Computed values

Task: estimate the DFT-HSE06 result for an Y dopant on a Ba site in rhombohedral barium bismuthate (substitution level 1/6).
Answer: substitutional energy -1.54 eV

Task: estimate the DFT-HSE06 result for In4NAs3 (space group P21).
Answer: calculated energy gap between occupied and unoccupied states 0.068 eV

Q: What does HSE12 give for the (11-20) surface of Ti4SnBiN2 (space group P-6m2) (6.4 Å film)?
A: The work function Φ is 3.77 eV.

Task: estimate the MACE-MPA-0 (machine-learned potential) result for Sn8Bi2As3P (space group Pm).
Answer: v_t (polycrystal) 1.498 km s⁻¹ and elastic-constant Debye temperature T_D 166.3 K

Q: What does DFT-r2SCAN give for a (010) slab of Sr2ZnNBi (space group P2_1/m) (slab thickness = 6.3 Å) (remark: doubtful)?
A: The electron affinity χ is 2.84 eV.

Task: estimate the DFT (LDA) result for the (11-20) surface of Al2PAs (space group P-6m2) (10.9 Å film) (remark: doubtful).
Answer: near-Fermi-level density of states (DOS, window half-width ≈ 0.2 eV) 0.293 states/eV per atom

Q: What does DFT-r2SCAN give for a Mg dopant on a Na site in double perovskite Rb2NaInF6 (substitution level 1/4)?
A: The a-axis lattice constant is 8.623 Å, the average distance from the dopant site to its 6 nearest neighbors is 2.062 Å and the volumetric strain based on volume per atom is -1.214 %.

Task: estimate the DFT-r2SCAN result for a neutral Ni vacancy in TaNiGe (space group P-62m) (27-atom cell).
Answer: near-Fermi-level density of states (DOS, window half-width ≈ 0.4 eV) 0.575 states/eV per atom

Task: estimate the DFT-r2SCAN result for a Fe dopant on a Co site in La5Co2Sn (space group Fmmm) (substitution level 1/8).
Answer: near-Fermi-level density of states (DOS, window half-width ≈ 0.4 eV) 0.918 states/eV per atom

Task: estimate the DFT-HSE06 result for the (11-20) surface of RbLiTeCl6 (space group P312) (6.6 Å film).
Answer: calculated E_g (direct) 2.880 eV

Q: What does DFT-r2SCAN give for the (100) surface of BaSn2Ge2 (space group I4/mmm) (9.8 Å film) (remark: doubtful)?
A: The near-Fermi-level density of states (DOS, window half-width ≈ 0.2 eV) is 0.426 states/eV per atom.

Task: estimate the DFT-r2SCAN result for a neutral B vacancy (site 2 of 3) in ScAl2B3N6 (space group Cm) (36-atom cell).
Answer: total spin moment per cell 1 Bohr magnetons and largest local spin magnetic moment μ_spin 0.419 Bohr magnetons

Task: estimate the DFT-r2SCAN result for a (010) slab of Al5NP3As (space group Imm2) (slab thickness = 3.8 Å).
Answer: calculated E_g (direct) 1.833 eV

Task: estimate the DFT-r2SCAN result for Pb substituting for Al (site 1 of 2) in AgAl4 (space group I4/m) (1 in 32).
Answer: near-Fermi-level density of states (DOS, window half-width ≈ 0.4 eV) 0.355 states/eV per atom

Q: What does AK13 give for InGa7P8 (space group Amm2)?
A: The calculated largest gap near E_F is 2.427 eV and the calculated energy gap between occupied and unoccupied states is 2.427 eV.

Task: estimate the DFT-PBEsol result for a (110) film of MgTi2Mo (about 9 Å thick (on the ordered crystal's own axes), with Cd for the outermost Mg).
Answer: near-Fermi-level density of states (DOS, window half-width ≈ 0.2 eV) 1.226 states/eV per atom